Simulation summary

[r2SCAN+rVV10] iPrOH adsorbed on Si(110), with one H on each top Si atom, non-dissociative adsorption, θ = 0.80 nm⁻²: distortion energy of the surface on adsorption = 0.01 eV, adsorbate distortion energy = 0.00 eV, interaction energy (E_int) of the distorted fragments, adsorbate and surface = -0.31 eV, non-local dispersion part of the adsorption energy = -0.18 eV
[LAK on r2SCAN geometries] amorphous InGaZnO4 of low density (5.24 g/cm³), Zn atom (bonded to 4 O; 3.98 Å from the defect) at an O vacancy holding one H (charge -1; as H on metal; the missing O was bonded to 2 Ga and 1 Zn; nearest metals Ga at 1.8 Å, Ga at 1.9 Å, Zn at 2.4 Å, Zn at 3.1 Å and Zn at 3.3 Å) (remark: such values missed their lab check; a learned potential made the glass; metals trap two of the electrons, and in HSE06 such forms are almost never as stable as charge +1): nuclear quadrupole coupling constant C_Q of ⁶⁷Zn = -15.7 MHz
[r2SCAN-D4//ωB97X-D3(BJ)] NbI4 + SiH3I abstraction channel of the gas-phase NbI5 + SiH3 reaction (remark: the same calculation in ωB97M-V missed its lab check on transition metals' reaction enthalpies): H(products) − H(reactants) at 298 K = -161.9 kJ/mol
[optB88-vdW//rev-vdW-DF2] Langmuir–Hinshelwood step cyclo[C(CHCH)CCHCHCHCH](a) + O(a) → cyclo[C(CHCH)CCCHCHCH](a) + OH(a) over Mo(321) (remark: the same calculation in rev-vdW-DF2 missed its lab check): E_a relative to separately adsorbed reactants = 1.06 eV
[optB88-vdW//rev-vdW-DF2] *SiH2 → *SiH + *H on the Co/Si-terminated CoSi(100) facet (remark: the same calculation in rev-vdW-DF2 missed its lab check; the top lies below the separated reactants or products): transition-state energy relative to the adsorbed reactant = 0.19 eV
[scalar-relativistic r2SCAN] an isolated pair of neutral Na and Bi atoms, lowest electronic state found, positive if the Bi end is positive: permanent dipole moment (PDM) at R = 0.6 Å = 3.03 D, permanent dipole moment (PDM) at R = 0.7 Å = 1.56 D, permanent dipole moment (PDM) at R = 0.8 Å = -1.42 D, permanent dipole moment (PDM) at R = 0.9 Å = -4.51 D, permanent dipole moment (PDM) at R = 1 Å = -3.76 D, permanent dipole moment (PDM) at R = 1.1 Å = -3.80 D
[a collision-limit estimate on PBE0-D3(BJ) with Lindemann falloff] gas-phase reaction SiH2I2 → SiH2I + I (remark: not checked against measurements): log10 of the upper limit to the rate constant in s⁻¹ at 300 °C in 100 Pa of N2 = -12.6
[PBE0-D3(BJ)//ωB97X-D3(BJ)] the gas-phase dissociative ionization e⁻ + CF3CHFCF3 → CF3CHF⁺ + CF3 + 2 e⁻, parent molecule: 1,1,1,2,3,3,3-heptafluoropropane: 0 K thermochemical limit for the reaction = 13.42 eV